When La2PI2 in P-3m1 is calculated with r2SCAN+rVV10, the layer exfoliation energy is 13.3 meV/Å².
When FeIr4Rh in C2/m is calculated with DFT (r2SCAN), the net spin moment is 0.00 Bohr magnetons per atom.
We ran hybrid DFT (HSE06) on O6Pb2TeZn in R3 and found that its calculated E_g^dir is 3.40 eV.
When LaV2B6 in Immm is calculated with DFT (r2SCAN), the min. optical phonon freq. is 166 cm⁻¹, the ω_max(Γ) without LO-TO splitting is 803 cm⁻¹ and the rms vibrational wavenumber is 518 cm⁻¹.